Simulation summary

Task: estimate the PBEsol result for ordered Mg0.4Cd0.4Zn0.2Se in Imm2, no. 44.
Answer: wavenumber of the lowest-lying optical phonon at the Brillouin zone centre (negative if imaginary) 37.01 cm⁻¹